TiNb2Mo3 (space group Cmmm), +0.75% biaxial strain in the (010) plane by BEEF-vdW => calculated band gap 0.00 eV
Pd₅Ag₂Te (space group I4mm, no. 107), -2.4% uniaxial strain along [001] by HISS => calculated band gap 0.00 eV
C₆H₆N₄O₂ (space group P1̄, no. 2), +2% biaxial strain in the (100) plane by HSE06+D3(BJ) => calculated band gap 3.86 eV
RbTaBr₆ (space group R3̄m, no. 166) by HSEsol => calculated band gap 2.85 eV
Pd₃TeSSe₄ (space group P3m1, no. 156) by HSE12s => calculated band gap 0.00 eV
Li₄AlGa₃O₈ (space group P1, no. 1) by HSE06 hybrid DFT => calculated band gap 5.48 eV
LaYFe2CSi2 (space group Cm) by HSE03 => calculated band gap 0.00 eV
SeTe (space group C2/m, no. 12), +2% biaxial strain in the (001) plane by MN12-SX => calculated band gap 0.00 eV; vs lab value: unstrained Se0.5Te0.5 (alloy, P3121): optical gap 0.75 eV (approximate, nominal composition, optical absorption)